DFT results

At the r²SCAN level, SrNi2Al9 intermetallic in P6/mmm, no. 191 shows an imaginary part of the interband dielectric function at 3 eV of 18 and an imaginary part of the interband dielectric function at 5 eV of 5.6.
At the r²SCAN level, ScMgRuPt in F-43m shows an imaginary part of the interband dielectric function at 3 eV of 9.8 and an imaginary part of the interband dielectric function at 5 eV of 10.
According to r²SCAN, CaNi5Si2 (calcium nickel silicide) in Immm, no. 71 has an imaginary part of the interband dielectric function at 0.5 eV of 74, an imaginary part of the interband dielectric function at 0.75 eV of 56, an imaginary part of the interband dielectric function at 1 eV of 42, an imaginary part of the interband dielectric function at 1.25 eV of 31, an imaginary part of the interband dielectric function at 1.5 eV of 26 and an imaginary part of the interband dielectric function at 2 eV of 17.
At the r²SCAN level, Y3IrPtAgIn3 in P-6, no. 174 shows an imaginary part of the interband dielectric function at 0.5 eV of 40, an imaginary part of the interband dielectric function at 0.75 eV of 27, an imaginary part of the interband dielectric function at 1 eV of 21, an imaginary part of the interband dielectric function at 1.25 eV of 26, an imaginary part of the interband dielectric function at 1.5 eV of 29 and an imaginary part of the interband dielectric function at 2 eV of 20.
According to r²SCAN, Y6NiS5 (yttrium nickel sulfide) in C2/m, no. 12 has an imaginary part of the interband dielectric function at 3 eV of 5.0 and an imaginary part of the interband dielectric function at 5 eV of 5.5.
According to r²SCAN, CuIn intermetallic in C2/m, no. 12 has an imaginary part of the interband dielectric function at 0.5 eV of 78, an imaginary part of the interband dielectric function at 0.75 eV of 54, an imaginary part of the interband dielectric function at 1 eV of 34, an imaginary part of the interband dielectric function at 1.25 eV of 32, an imaginary part of the interband dielectric function at 1.5 eV of 36 and an imaginary part of the interband dielectric function at 2 eV of 33.
At the r²SCAN level, Ag3Mg2SnS6 (silver magnesium tin sulfide) in C2/m, no. 12 shows an imaginary part of the interband dielectric function at 3 eV of 3.8 and an imaginary part of the interband dielectric function at 5 eV of 8.7.
According to r²SCAN, Sc2Ir5Sb (scandium iridium antimonide) in Pbam, no. 55 has an imaginary part of the interband dielectric function at 3 eV of 22 and an imaginary part of the interband dielectric function at 5 eV of 12.
At the r²SCAN level, SrPt4B (strontium platinum boride) in P6/mmm, no. 191 shows an imaginary part of the interband dielectric function at 3 eV of 13 and an imaginary part of the interband dielectric function at 5 eV of 5.3.
According to r²SCAN, TaRhPt intermetallic in Imm2, no. 44 has an imaginary part of the interband dielectric function at 3 eV of 28 and an imaginary part of the interband dielectric function at 5 eV of 12.
At the r²SCAN level, Ce3Ni2Sn7 intermetallic in Cmmm, no. 65 shows an imaginary part of the interband dielectric function at 3 eV of 17 and an imaginary part of the interband dielectric function at 5 eV of 8.5.
According to r²SCAN, LaCo2GeP in I4mm has an imaginary part of the interband dielectric function at 0.5 eV of 39, an imaginary part of the interband dielectric function at 0.75 eV of 29, an imaginary part of the interband dielectric function at 1 eV of 16, an imaginary part of the interband dielectric function at 1.25 eV of 15, an imaginary part of the interband dielectric function at 1.5 eV of 16 and an imaginary part of the interband dielectric function at 2 eV of 13.
According to r²SCAN, Pd2PtSn4 intermetallic in C2/m, no. 12 has an imaginary part of the interband dielectric function at 0.5 eV of 65, an imaginary part of the interband dielectric function at 0.75 eV of 58, an imaginary part of the interband dielectric function at 1 eV of 43, an imaginary part of the interband dielectric function at 1.25 eV of 32, an imaginary part of the interband dielectric function at 1.5 eV of 26 and an imaginary part of the interband dielectric function at 2 eV of 20.
According to r²SCAN, γ-CuTi-type TiAg has an imaginary part of the interband dielectric function at 3 eV of 15 and an imaginary part of the interband dielectric function at 5 eV of 8.9.
At the r²SCAN level, La12Ni6Sb in Im-3 shows an imaginary part of the interband dielectric function at 3 eV of 13 and an imaginary part of the interband dielectric function at 5 eV of 5.8.
At the r²SCAN level, YMg15 intermetallic in P-6m2, no. 187 shows an imaginary part of the interband dielectric function at 0.5 eV of 190, an imaginary part of the interband dielectric function at 0.75 eV of 125, an imaginary part of the interband dielectric function at 1 eV of 68, an imaginary part of the interband dielectric function at 1.25 eV of 41, an imaginary part of the interband dielectric function at 1.5 eV of 24 and an imaginary part of the interband dielectric function at 2 eV of 12.
At the r²SCAN level, SrYCu2 intermetallic in Amm2, no. 38 shows an imaginary part of the interband dielectric function at 3 eV of 4.9 and an imaginary part of the interband dielectric function at 5 eV of 2.8.
According to r²SCAN, VMn2As (vanadium manganese arsenide) in Fm-3m, no. 225 has an imaginary part of the interband dielectric function at 0.5 eV of 31, an imaginary part of the interband dielectric function at 0.75 eV of 34, an imaginary part of the interband dielectric function at 1 eV of 36, an imaginary part of the interband dielectric function at 1.25 eV of 36, an imaginary part of the interband dielectric function at 1.5 eV of 31 and an imaginary part of the interband dielectric function at 2 eV of 30.
According to r²SCAN, LaPd2Au intermetallic in R-3m, no. 166 has an imaginary part of the interband dielectric function at 3 eV of 10 and an imaginary part of the interband dielectric function at 5 eV of 6.3.
According to r²SCAN, Mg3Zn8In intermetallic in P3m1, no. 156 has an imaginary part of the interband dielectric function at 3 eV of 9.1 and an imaginary part of the interband dielectric function at 5 eV of 1.6.
At the r²SCAN level, Fe2PtGe (iron platinum germanide) in P4/mmm, no. 123 shows an imaginary part of the interband dielectric function at 0.5 eV of 38, an imaginary part of the interband dielectric function at 0.75 eV of 31, an imaginary part of the interband dielectric function at 1 eV of 26, an imaginary part of the interband dielectric function at 1.25 eV of 23, an imaginary part of the interband dielectric function at 1.5 eV of 21 and an imaginary part of the interband dielectric function at 2 eV of 14.
According to r²SCAN, Ca2AuZn2 intermetallic in C2/m, no. 12 has an imaginary part of the interband dielectric function at 3 eV of 5.5 and an imaginary part of the interband dielectric function at 5 eV of 4.0.
According to r²SCAN, CaPdAg4 in F-43m has an imaginary part of the interband dielectric function at 0.5 eV of 3.6, an imaginary part of the interband dielectric function at 0.75 eV of 59, an imaginary part of the interband dielectric function at 1 eV of 75, an imaginary part of the interband dielectric function at 1.25 eV of 24, an imaginary part of the interband dielectric function at 1.5 eV of 13 and an imaginary part of the interband dielectric function at 2 eV of 9.2.
According to r²SCAN, HfNbGaC in P-3m1 has an imaginary part of the interband dielectric function at 3 eV of 16 and an imaginary part of the interband dielectric function at 5 eV of 9.7.
At the r²SCAN level, LaPd2Sn2 intermetallic in P21/m, no. 11 shows an imaginary part of the interband dielectric function at 3 eV of 9.2 and an imaginary part of the interband dielectric function at 5 eV of 7.6.
At the r²SCAN level, Ir2ZnSn2 intermetallic in Immm, no. 71 shows an imaginary part of the interband dielectric function at 3 eV of 9.0 and an imaginary part of the interband dielectric function at 5 eV of 16.
According to r²SCAN, RhPdCuIn intermetallic in F-43m, no. 216 has an imaginary part of the interband dielectric function at 3 eV of 10 and an imaginary part of the interband dielectric function at 5 eV of 6.9.
According to r²SCAN, Rh3BiH in Pm-3m has an imaginary part of the interband dielectric function at 3 eV of 18 and an imaginary part of the interband dielectric function at 5 eV of 7.7.
At the r²SCAN level, ZnInGaSn intermetallic in F-43m, no. 216 shows an imaginary part of the interband dielectric function at 0.5 eV of 117, an imaginary part of the interband dielectric function at 0.75 eV of 51, an imaginary part of the interband dielectric function at 1 eV of 111, an imaginary part of the interband dielectric function at 1.25 eV of 69, an imaginary part of the interband dielectric function at 1.5 eV of 38 and an imaginary part of the interband dielectric function at 2 eV of 13.
At the r²SCAN level, Y3ScPd2 intermetallic in Immm, no. 71 shows an imaginary part of the interband dielectric function at 3 eV of 7.9 and an imaginary part of the interband dielectric function at 5 eV of 6.7.
At the r²SCAN level, CaMg2Al9 intermetallic in R-3m, no. 166 shows an imaginary part of the interband dielectric function at 0.5 eV of 200, an imaginary part of the interband dielectric function at 0.75 eV of 107, an imaginary part of the interband dielectric function at 1 eV of 60, an imaginary part of the interband dielectric function at 1.25 eV of 42, an imaginary part of the interband dielectric function at 1.5 eV of 33 and an imaginary part of the interband dielectric function at 2 eV of 26.
At the r²SCAN level, MgCuAu14 intermetallic in P4/mmm, no. 123 shows an imaginary part of the interband dielectric function at 0.5 eV of 62, an imaginary part of the interband dielectric function at 0.75 eV of 23, an imaginary part of the interband dielectric function at 1 eV of 11, an imaginary part of the interband dielectric function at 1.25 eV of 5.9, an imaginary part of the interband dielectric function at 1.5 eV of 3.5 and an imaginary part of the interband dielectric function at 2 eV of 3.1.